DFT results

crystal, space group, system, theory, r2SCAN mean-field band gap underlying one-shot GW [eV]
LiCrGe2O6, C2/c, start: r²SCAN, DFT (r2SCAN), 2.67
murdochite-type Ni6MnO8, Fm-3m, start: r²SCAN, DFT (r2SCAN), 1.91